| formula | symmetry | theory | remark | ΔE_mix vs. P4/mmm Ba2ZrSnO6 and P4/mmm Sr2ZrSnO6 [meV/atom] |
|---|---|---|---|---|
| ordered Ba0.5Sr1.5ZrSnO6 | No. 107 | DFT (PBE) | doubtful: it includes the strain energy of another functional's geometry | 0.711 |
| BaSrZrSnO6 | No. 47 | r2SCAN meta-GGA | doubtful: it includes the strain energy of another functional's geometry | 1.533 |